Simulation summary

Compound; Space group; Method; Remark; Mixing energy relative to In and Al in the I4/mmm structure [meV atom⁻¹]
AlIn; P4/mmm; rSCAN; doubtful: the cell and its end members may not have kept one structure; 212.7